Computed values

Task: estimate the r²SCAN-D4//ωB97X-D3(BJ) result for Si(OCH3)4 + CH3CH2OH → Si(OCH2CH3)(OCH3)3 + CH3OH (gas-phase protonolysis).
Answer: H(products) − H(reactants) at 298 K -1.2 kJ/mol

Q: What does PBE0-D3(BJ)//ωB97X-D3(BJ) give for TiH2I2 + H2 → TiH3I + HI (gas-phase protonolysis) (remark: the same calculation in ωB97M-V missed its lab check on transition metals' reaction enthalpies)?
A: The H(products) − H(reactants) at 298 K is 186.4 kJ/mol.

Task: estimate the PBE0-D3(BJ)//ωB97X-D3(BJ) result for the protolytic cleavage of a ligand from Co(CH2CHCH2)(CO)3 by (CH3)3CNH2 yielding Co((CH3)3CNH)(CO)3 and CH3CHCH2 in the gas phase (remark: the same calculation in ωB97M-V missed its lab check on transition metals' reaction enthalpies; a ground state's spin is unsure).
Answer: H(products) − H(reactants) at 298 K 57.8 kJ/mol

Q: What does PBE0-D3(BJ)//ωB97X-D3(BJ) give for the formation of MoH(C6H6)(OH)(CO)2 from Mo(C6H6)(CO)2 and H2O by gas-phase oxidative addition (remark: the same calculation in ωB97M-V missed its lab check on transition metals' reaction enthalpies; the path may end in a higher isomer of the product)?
A: The H(products) − H(reactants) at 298 K is -40.0 kJ/mol.

Q: What does PW6B95-D3(BJ)//ωB97X-D3(BJ) give for the gas-phase reaction Ir(Me-amd)(CO)2 + CH3OH → IrH(Me-amd)(CH3O)(CO)2 (Me-amd: N,N'-dimethylacetamidinate) (remark: the same calculation in ωB97M-V missed its lab check on transition metals' reaction enthalpies; a species has a lower, rearranged form)?
A: The H(products) − H(reactants) at 298 K is 26.6 kJ/mol.

Task: estimate the ωB97M-V//ωB97X-D3(BJ) result for the gas-phase metathesis reaction Cu(C5H7O2)2 + SiH2I2 ⟶ Cu(C5H7O2)I + SiH2IOC(CH3)(CHC(CH3)(O)) (acac: acetylacetonate) (remark: not checked against measurements).
Answer: H(products) − H(reactants) at 298 K -7.6 kJ/mol, ΔG of reaction at 100 °C and 1 bar -14.6 kJ/mol, ΔG of reaction at 200 °C and 1 bar -16.4 kJ/mol, ΔG of reaction at 300 °C and 1 bar -18.1 kJ/mol and ΔG of reaction at 400 °C and 1 bar -19.9 kJ/mol

Q: What does PW6B95-D3(BJ)//ωB97X-D3(BJ) give for the gas-phase reaction Ir(Me-amd)(CO) + SiH2Cl2 → IrH(Me-amd)(SiHCl2)(CO) (Me-amd: N,N'-dimethylacetamidinate) (remark: the same calculation in ωB97M-V missed its lab check on transition metals' reaction enthalpies)?
A: The H(products) − H(reactants) at 298 K is -258.4 kJ/mol.

Task: estimate the ωB97M-V//ωB97X-D3(BJ) result for the bimolecular gas-phase abstraction step CF3 + SiH(CH3)3 → CHF3 + Si(CH3)3.
Answer: H(products) − H(reactants) at 298 K -45.4 kJ/mol, ΔG of reaction at 100 °C and 1 bar -45.6 kJ/mol, ΔG of reaction at 200 °C and 1 bar -45.5 kJ/mol, ΔG of reaction at 300 °C and 1 bar -45.2 kJ/mol and ΔG of reaction at 400 °C and 1 bar -44.9 kJ/mol

Q: What does PW6B95-D3(BJ)//ωB97X-D3(BJ) give for the ligand redistribution GaH2F(g) + AlH3(g) → GaH3(g) + AlH2F(g) (remark: not checked against measurements)?
A: The H(products) − H(reactants) at 298 K is -84.9 kJ/mol.

Q: What does CCSD(T)//ωB97X-D3(BJ) give for the gas-phase insertion pathway from SiHCl3 + SiHCl to SiH2ClSiCl3?
A: The H(products) − H(reactants) at 298 K is -180.7 kJ/mol.

Task: estimate the CCSD(T)//ωB97X-D3(BJ) result for the gas-phase abstraction pathway from Nb(CH3)3Cl2 + H to Nb(CH2)(CH3)2Cl2 + H2 (remark: the same calculation in ωB97M-V missed its lab check on transition metals' reaction enthalpies; a species has a lower, rearranged form).
Answer: H(products) − H(reactants) at 298 K -28.5 kJ/mol

Q: What does PW6B95-D3(BJ)//ωB97X-D3(BJ) give for the gas-phase ligand exchange Mo(CH2CHCH2)Cp(CO)2 + BCl3 → MoCpCl(CO)2 + BCl2CH2CHCH2 (remark: not checked against measurements)?
A: The H(products) − H(reactants) at 298 K is 81.8 kJ/mol.

Task: estimate the PBE0-D3(BJ)//ωB97X-D3(BJ) result for Al(CH3)2Cl + H2O2 → Al(CH3)(OOH)Cl + CH4 (gas-phase protonolysis).
Answer: H(products) − H(reactants) at 298 K -141.6 kJ/mol

Task: estimate the PBE0-D3(BJ)//ωB97X-D3(BJ) result for the gas-phase reaction Si(OCH3)3(CH2CH2CH3) + Si(OH)(OSiH3)3 → Si(OH)(OCH3)2(CH2CH2CH3) + Si(OCH3)(OSiH3)3 (second reactant: a molecular model of a lone silanol; surface modeled: silica) (remark: not checked against measurements).
Answer: H(products) − H(reactants) at 298 K -5.3 kJ/mol

Q: What does r²SCAN-D4//ωB97X-D3(BJ) give for the ligand redistribution WH2F4(g) + AlH3(g) → WH3F3(g) + AlH2F(g) (remark: not checked against measurements)?
A: The H(products) − H(reactants) at 298 K is -84.5 kJ/mol.

Q: What does PW6B95-D3(BJ)//ωB97X-D3(BJ) give for the bimolecular gas-phase abstraction step SiH3 + Ti(CH3)Cl3 → SiH3Cl + Ti(CH3)Cl2 (remark: the same calculation in ωB97M-V missed its lab check on transition metals' reaction enthalpies)?
A: The H(products) − H(reactants) at 298 K is -54.8 kJ/mol.

Q: What does PBE0-D3(BJ)//ωB97X-D3(BJ) give for SnCl2 + CH3SH → Sn(CH3S)Cl + HCl (gas-phase protonolysis)?
A: The H(products) − H(reactants) at 298 K is 29.6 kJ/mol.

Task: estimate the CCSD(T)//ωB97X-D3(BJ) result for the ligand redistribution SiF4(g) + GeH4(g) → SiHF3(g) + GeH3F(g) (remark: not checked against measurements).
Answer: H(products) − H(reactants) at 298 K 96.7 kJ/mol

Task: estimate the ωB97M-V//ωB97X-D3(BJ) result for the gas-phase ligand exchange Al(CH3CH(CH3)O)(CH3)2 + SiCl(CH3)3 → Al(CH3)2Cl + Si(CH3)3(OCH(CH3)2) (remark: not checked against measurements).
Answer: H(products) − H(reactants) at 298 K -23.1 kJ/mol, ΔG of reaction at 100 °C and 1 bar -20.4 kJ/mol, ΔG of reaction at 200 °C and 1 bar -19.7 kJ/mol, ΔG of reaction at 300 °C and 1 bar -19.0 kJ/mol and ΔG of reaction at 400 °C and 1 bar -18.3 kJ/mol

Q: What does PW6B95-D3(BJ)//ωB97X-D3(BJ) give for the ligand redistribution Al(C2H5)2Cl(g) + Zn(C2H5)2(g) → Al(C2H5)3(g) + Zn(C2H5)Cl(g) (remark: not checked against measurements)?
A: The H(products) − H(reactants) at 298 K is 12.2 kJ/mol.

Q: What does r²SCAN-D4//ωB97X-D3(BJ) give for the gas-phase abstraction Ti(CH3CH(CH3)O)4 + CH3 → Ti(CH3CH(CH3)O)3(CH3C(CH3)O) + CH4 (remark: the same calculation in ωB97M-V missed its lab check on transition metals' reaction enthalpies)?
A: The H(products) − H(reactants) at 298 K is -69.4 kJ/mol.

Task: estimate the PW6B95-D3(BJ)//ωB97X-D3(BJ) result for the gas-phase oxidative addition WCp2 + H2S → WHCp2(SH) (remark: the same calculation in ωB97M-V missed its lab check on transition metals' reaction enthalpies; strong spin-orbit coupling is left out).
Answer: H(products) − H(reactants) at 298 K -201.3 kJ/mol

Task: estimate the ωB97M-V//ωB97X-D3(BJ) result for the gas-phase abstraction TaH3Cp2 + NH2 → TaH2Cp2 + NH3 (remark: this method missed its lab check on transition metals' reaction enthalpies; strong spin-orbit coupling is left out).
Answer: H(products) − H(reactants) at 298 K -188.1 kJ/mol, ΔG of reaction at 100 °C and 1 bar -190.0 kJ/mol, ΔG of reaction at 200 °C and 1 bar -190.3 kJ/mol, ΔG of reaction at 300 °C and 1 bar -190.5 kJ/mol and ΔG of reaction at 400 °C and 1 bar -190.6 kJ/mol

Task: estimate the PBE0-D3(BJ)//ωB97X-D3(BJ) result for W(OH)2F4 + H2O → W(OH)3F3 + HF (gas-phase protonolysis) (remark: the same calculation in ωB97M-V missed its lab check on transition metals' reaction enthalpies).
Answer: H(products) − H(reactants) at 298 K 19.7 kJ/mol